With r2SCAN+rVV10, we obtain for monoclinic CuFe$_2$O$_4$ (copper(II) ferrite) (C2/c) a formation energy from the elements of -1.44 eV/atom. Experimentally, CuFe2O4 (phase not stated) has a formation enthalpy of -231.35 kcal/mol (298 K).
Calculations on cubic Rh-Pd-Pt compound RhPd$_6$Pt (Fm-3m) with DFT (PBE) yield a formation energy from the elements of 0.03 eV/atom.
Calculations on Ti2CSb2 (P63/mmc) with DFT (PBE) yield a ρ of 5.70 g/cm³, an energy relative to competing phases of 8 meV atom⁻¹, an E$_{coh}$ of 5.32 eV/atom and a density of states at the Fermi level of 0.45 per eV per atom.
Calculations on LiMg2Ir3 (P-62m) with r2SCAN meta-GGA yield a formation energy from the elements of -0.27 eV/atom.